First-principles data

At the r2SCAN level, Ga4 S2 Se3 (C2/m, monoclinic) shows a relative spread of the superconducting gap over the Fermi surface (r2SCAN, with any SOC correction) of 37 %, a clean-limit λ_L (r2SCAN, SOC-corrected where applicable) of 63 nm, a coherence length ξ of the defect-free superconductor from r2SCAN, with any correction for spin-orbit interaction of 367 nm, a λ⟨ω²⟩ (r2SCAN, with any SOC correction) of 146 meV² and an α²F-weighted log-average phonon energy from r2SCAN, including any correction for SOC of 11.4 meV. According to r2SCAN, N1 O2 Ti6 (P-31m, trigonal) has a relative spread of the superconducting gap over the Fermi surface (r2SCAN, with any SOC correction) of 32 %, a clean-limit λ_L (r2SCAN, SOC-corrected where applicable) of 92 nm, a coherence length ξ of the defect-free superconductor from r2SCAN, with any correction for spin-orbit interaction of 29 nm, a λ⟨ω²⟩ (r2SCAN, with any SOC correction) of 729 meV² and an ω_ln of 27.9 meV. According to r2SCAN, Al4 La1 (I4/mmm, tetragonal) has a relative spread of the superconducting gap over the Fermi surface (r2SCAN, with any SOC correction) of 32 %, a clean-limit λ_L (r2SCAN, SOC-corrected where applicable) of 48 nm, a coherence length ξ of the defect-free superconductor from r2SCAN, with any correction for spin-orbit interaction of 422 nm, a λ⟨ω²⟩ (r2SCAN, with any SOC correction) of 249 meV², an α²F-weighted log-average phonon energy from r2SCAN, including any correction for SOC of 15.1 meV and a superconducting thermodynamic critical field B_c at T = 0 K of 13 mT. According to r2SCAN, O1 Sc2 Y2 (P4/mmm, tetragonal) has a relative spread of the superconducting gap over the Fermi surface (r2SCAN, with any SOC correction) of 73 %, a clean-limit λ_L (r2SCAN, SOC-corrected where applicable) of 73 nm, a coherence length ξ of the defect-free superconductor from r2SCAN, with any correction for spin-orbit interaction of 167 nm, a λ⟨ω²⟩ (r2SCAN, with any SOC correction) of 165 meV² and an α²F-weighted log-average phonon energy from r2SCAN, including any correction for SOC of 13.8 meV. At the r2SCAN level, F1 La4 N3 (Cmmm, orthorhombic) shows a relative spread of the superconducting gap over the Fermi surface (r2SCAN, with any SOC correction) of 71 %, a clean-limit λ_L (r2SCAN, SOC-corrected where applicable) of 56 nm, a coherence length ξ of the defect-free superconductor from r2SCAN, with any correction for spin-orbit interaction of 381 nm, a λ⟨ω²⟩ (r2SCAN, with any SOC correction) of 361 meV² and an α²F-weighted log-average phonon energy from r2SCAN, including any correction for SOC of 22.9 meV. At the r2SCAN level, N4 Nb5 (I4/m, tetragonal) shows a relative spread of the superconducting gap over the Fermi surface (r2SCAN, with any SOC correction) of 38 %, a clean-limit λ_L (r2SCAN, SOC-corrected where applicable) of 68 nm, a coherence length ξ of the defect-free superconductor from r2SCAN, with any correction for spin-orbit interaction of 10 nm, a λ⟨ω²⟩ (r2SCAN, with any SOC correction) of 948 meV² and an α²F-weighted log-average phonon energy from r2SCAN, including any correction for SOC of 14.1 meV. According to r2SCAN, B2 Nd1 Ru2 (Fddd, orthorhombic) has a relative spread of the superconducting gap over the Fermi surface (r2SCAN, with any SOC correction) of 82 %, a clean-limit λ_L (r2SCAN, SOC-corrected where applicable) of 84 nm, a coherence length ξ of the defect-free superconductor from r2SCAN, with any correction for spin-orbit interaction of 315 nm, a λ⟨ω²⟩ (r2SCAN, with any SOC correction) of 508 meV² and an ω_ln of 19.5 meV. According to r2SCAN, N3 Sc2 Ti1 (I4/mmm, tetragonal) has a relative spread of the superconducting gap over the Fermi surface (r2SCAN, with any SOC correction) of 319 %, a clean-limit λ_L (r2SCAN, SOC-corrected where applicable) of 47 nm, a coherence length ξ of the defect-free superconductor from r2SCAN, with any correction for spin-orbit interaction of 506 nm, a λ⟨ω²⟩ (r2SCAN, with any SOC correction) of 841 meV², an α²F-weighted log-average phonon energy from r2SCAN, including any correction for SOC of 34.7 meV and a superconducting thermodynamic critical field B_c at T = 0 K of 11 mT. According to r2SCAN, N4 Ti3 Zr1 (Pm-3m, cubic) has a relative spread of the superconducting gap over the Fermi surface (r2SCAN, with any SOC correction) of 31 %, a clean-limit London penetration depth of 36 nm, a coherence length ξ of the defect-free superconductor from r2SCAN, with any correction for spin-orbit interaction of 33 nm, a λ⟨ω²⟩ (r2SCAN, with any SOC correction) of 1154 meV² and an α²F-weighted log-average phonon energy from r2SCAN, including any correction for SOC of 27.4 meV. According to r2SCAN, S1 Sc4 Se3 (Cmmm, orthorhombic) has a relative spread of the superconducting gap over the Fermi surface (r2SCAN, with any SOC correction) of 75 %, a clean-limit λ_L (r2SCAN, SOC-corrected where applicable) of 69 nm, a coherence length ξ of the defect-free superconductor from r2SCAN, with any correction for spin-orbit interaction of 208 nm, a λ⟨ω²⟩ (r2SCAN, with any SOC correction) of 191 meV² and an α²F-weighted log-average phonon energy from r2SCAN, including any correction for SOC of 15.4 meV. According to r2SCAN, rock-salt InAs (Fm-3m, cubic) has a relative spread of the superconducting gap over the Fermi surface (r2SCAN, with any SOC correction) of 55 %, a clean-limit λ_L (r2SCAN, SOC-corrected where applicable) of 42 nm, a coherence length ξ of the defect-free superconductor from r2SCAN, with any correction for spin-orbit interaction of 60 nm, a λ⟨ω²⟩ (r2SCAN, with any SOC correction) of 147 meV², an α²F-weighted log-average phonon energy from r2SCAN, including any correction for SOC of 9.7 meV and a superconducting thermodynamic critical field B_c at T = 0 K of 95 mT. According to r2SCAN, Mo1 Ru3 (P6_3/mmc, hexagonal) has a relative spread of the superconducting gap over the Fermi surface (r2SCAN, with any SOC correction) of 44 %, a clean-limit λ_L (r2SCAN, SOC-corrected where applicable) of 43 nm, a coherence length ξ of the defect-free superconductor from r2SCAN, with any correction for spin-orbit interaction of 42 nm, a λ⟨ω²⟩ (r2SCAN, with any SOC correction) of 349 meV², an α²F-weighted log-average phonon energy from r2SCAN, including any correction for SOC of 20.3 meV and a clean-limit depairing current density of 130 MA/cm². At the r2SCAN level, Nb4SiC3 MAX phase shows a relative spread of the superconducting gap over the Fermi surface (r2SCAN, with any SOC correction) of 21 %, a clean-limit λ_L (r2SCAN, SOC-corrected where applicable) of 64 nm, a coherence length ξ of the defect-free superconductor from r2SCAN, with any correction for spin-orbit interaction of 30 nm, a λ⟨ω²⟩ (r2SCAN, with any SOC correction) of 1116 meV² and an α²F-weighted log-average phonon energy from r2SCAN, including any correction for SOC of 24.8 meV. According to r2SCAN, Ga2 La5 Rh1 (Pbam, orthorhombic) has a relative spread of the superconducting gap over the Fermi surface (r2SCAN, with any SOC correction) of 30 %, a clean-limit λ_L (r2SCAN, SOC-corrected where applicable) of 162 nm, a coherence length ξ of the defect-free superconductor from r2SCAN, with any correction for spin-orbit interaction of 19 nm, a λ⟨ω²⟩ of 69.7 meV² and an α²F-weighted log-average phonon energy from r2SCAN, including any correction for SOC of 4.7 meV. At the r2SCAN level, Ge7 Sc3 (Cmmm, orthorhombic) shows a relative spread of the superconducting gap over the Fermi surface (r2SCAN, with any SOC correction) of 61 %, a clean-limit λ_L (r2SCAN, SOC-corrected where applicable) of 52 nm, a clean-limit coherence length of 455 nm, a λ⟨ω²⟩ (r2SCAN, with any SOC correction) of 169 meV² and an α²F-weighted log-average phonon energy from r2SCAN, including any correction for SOC of 15.0 meV. According to r2SCAN, Al2 N3 Ti5 (R-3m, rhombohedral) has a relative spread of the superconducting gap over the Fermi surface (r2SCAN, with any SOC correction) of 153 %, a clean-limit λ_L (r2SCAN, SOC-corrected where applicable) of 81 nm, a coherence length ξ of the defect-free superconductor from r2SCAN, with any correction for spin-orbit interaction of 220 nm, a λ⟨ω²⟩ (r2SCAN, with any SOC correction) of 902 meV² and an α²F-weighted log-average phonon energy from r2SCAN, including any correction for SOC of 37.7 meV.